Simulation summary

LDA gives hexagonal Gd2O3 in P-3m1 a cell length a of 3.679 angstrom, a lattice constant c of 5.751 angstrom, a volumetric mass density of 8.929 g/cm^3, an average distance from each atom to its closest neighbor of 2.281 angstrom and a shortest nearest-neighbor distance of 2.213 angstrom. In experiments on Gd2O3 (phase not stated), the density is 7.41 g/cm³ (theoretical (fully dense)). PET-OMAD-S+D3(BJ) (machine-learned potential) predicts that ordered SnS0.6Se1.4 in Cm has a compression modulus of 42 GPa. LDA predicts that the neutral Ga_i defect in ordered In0.5Ga0.25Al0.25N in I-4 (32-atom supercell, referenced to the pure elements) (remark: doubtful: it includes the strain energy of another functional's geometry) has an energy of formation of 5.35 eV. PBE gives osmium (Os) in P63/mmc a density of states N(E) averaged over approximately EF ± 0.4 eV of 0.604 states/eV per atom. r²SCAN+rVV10 gives the (10-10) surface of Ge3C in P63mc (12.5 Å film) a work function Φ of 4.93 eV. optB88-vdW gives the (110) surface plane of ordered Ba0.5Sr0.5O in P4/mmm (5.4 Å thick) an EA of 1.59 eV. PBE gives the (100) surface plane of tetragonal zirconium oxysulfide in P4/nmm (7.2 Å thick) an EA of 4.05 eV. PET-OMat-S (machine-learned potential) predicts that the (010) surface plane of AgAlSeTe in Cc (13.2 Å thick) has a specific surface energy of 0.24 J m⁻².